Q: What does optB88-vdW//rev-vdW-DF2 give for the reaction Ti(NH)Cl4* → Ti(HCl)NCl3* on N/Ti-terminated TiN(100) (remark: the same calculation in rev-vdW-DF2 missed its lab check; no saddle was found on the path)?
A: The energy barrier of the proposed pathway from the adsorbed reactant is 1.43 eV.